Calculated properties

crystal  case  theory  remark  result
2H-MoSe2 (P63/mmc) with Sb on 2.08% of the Se sites (6.7×10²⁰ cm⁻³)  bulk layered crystal, periodic array of neutral dopants, at the undoped r2SCAN+rVV10 lattice, no spin-orbit coupling  r2SCAN on r2SCAN+rVV10 geometries  not checked against measurements; the sampled k-points may miss some valleys  height of the valence-band maximum (VBM) above the Fermi energy 0.228 eV; depth of the Fermi level below the CBM 1.181 eV
bulk AlAs (F-43m) in which 1.56% of the aluminum sites are occupied by beryllium (impurity density 3.4×10²⁰ cm⁻³)  non-SOC calculation, ordered array of neutral impurities, host at its undoped r2SCAN lattice constants  LAK on r2SCAN geometries  not checked against measurements  penetration of the Fermi level into the valence band of the impurity-free host with as many holes in a uniform negative background 0.092 eV
As_Se-substituted γ-InSe (R3m) at an As fraction of 6.25% on the Se site, 1.1×10²¹ cm⁻³  bulk layered, fixed cell of the undoped crystal (r2SCAN+rVV10), periodic neutral dopants, lower-half site (along z) with 3 In nearest neighbors, 3m site, SOC excluded  r2SCAN on r2SCAN+rVV10 geometries  not checked against measurements; another form is close in energy, and other methods may prefer it  penetration of the Fermi level into the valence band of the impurity-free host with as many holes in a uniform negative background 0.462 eV
bulk GaP (F-43m) in which Be substitutes for 6.25% of the Ga (N_Be = 1.5×10²¹ cm⁻³)  non-SOC calculation, ordered array of neutral impurities, host at its undoped r2SCAN lattice constants  HSE06 on r2SCAN geometries  not checked against measurements  E_VBM − EF (pristine host, rigid bands, equal hole concentration) 0.341 eV; density of states at the Fermi energy for a rigid-band model of the pristine host with equal hole density 7.1e+21 per eV per cm³